Computed values

According to r²SCAN+SOC, a germanium-on-niobium substitution in A15 Nb3Pt (space group Pm-3n, no. 223) (1-in-24 replacement) (remark: doubtful: it includes the strain energy of another functional's geometry) has a substitution energy of 0.10 eV.

At the BEEF-vdW level, Ca substituting for In in PdIn (space group Pm-3m) (1 in 16) (remark: doubtful) shows a substitution energy of -0.86 eV.

According to r²SCAN+SOC, an indium-on-zinc substitution (site 1 of 3) in cadmium mercury zinc sulfide CdHg2Zn3S6 (space group P3m1, no. 156) (1-in-12 replacement) (remark: doubtful) has a substitution energy of 1.13 eV.

At the MACE-MPA-0+D3(BJ) (machine-learned potential) level, a sulfur-on-oxygen substitution (site 4 of 11) in bismuth tantalum oxide Bi4Ta2O11 (space group P-1, no. 2) (1-in-22 replacement) shows a substitution energy of 2.55 eV.

At the MACE-MPA-0 (machine-learned potential) level, P substituting for Se (site 3 of 4) in W3MoS2Se4Te2 (space group P3m1) (1 in 12) (remark: doubtful: it includes the strain energy of another functional's geometry) shows a substitution energy of 1.10 eV.

At the HSE06 hybrid DFT level, a cadmium-on-lithium substitution in lithium nickel phosphide LiNi2P2 (space group I4/mmm, no. 139) (1-in-5 replacement) (remark: doubtful: it includes the strain energy of another functional's geometry) shows a substitution energy of 1.61 eV.

According to GGA-PBEsol, an iron-on-chromium substitution (site 2 of 3) in chromium boride Cr5B6 (space group Cmmm, no. 65) (1-in-20 replacement) has a substitution energy of 0.48 eV.

According to r²SCAN-L, Br substituting for C (site 5 of 5) in SiC (space group P3m1) (1 in 20) has a substitution energy of 6.16 eV.

According to SCAN, Ge substituting for P (next to 3 B and 1 Ga) in GaB2P2Sb (space group P3m1) (1 in 8) (remark: doubtful: it includes the strain energy of another functional's geometry) has a substitution energy of 0.38 eV.

According to HSE06+D3(BJ), C substituting for S in 1T-VS2 (space group P-3m1) (1 in 18) (remark: doubtful: it includes the strain energy of another functional's geometry) has a substitution energy of 4.16 eV.

At the DFT-LDA level, O substituting for N in Zr6In2N (space group Fm-3m) (1 in 4) shows a substitution energy of -1.96 eV.

According to HSE06 hybrid DFT, a rhodium-on-strontium substitution in scheelite-type strontium molybdate (1-in-4 replacement) has a substitution energy of 7.81 eV.

At the DFT-LDA level, a silicon-on-aluminum substitution (4-fold site) in intermetallic RuPtAl4 (space group R-3m, no. 166) (1-in-16 replacement) (remark: doubtful: it includes the strain energy of another functional's geometry) shows a substitution energy of 0.09 eV.

At the DFT-LDA level, As substituting for Ge in ZrNiGe (space group P4/nmm) (1 in 8) (remark: doubtful: it includes the strain energy of another functional's geometry) shows a substitution energy of -0.68 eV.

According to PET-OMat-S+D3(BJ) (machine-learned potential), a bismuth-on-tellurium substitution (next to 1 Cd and 3 Zn) in ordered Cd0.5Zn0.5Se0.5Te0.5 (space group Pm, no. 6) (1-in-8 replacement) has a substitution energy of 1.74 eV.

At the GGA-PBEsol level, Sr substituting for Mg in Ca2MgRuO6 (space group C2/m) (1 in 4) shows a substitution energy of 1.29 eV.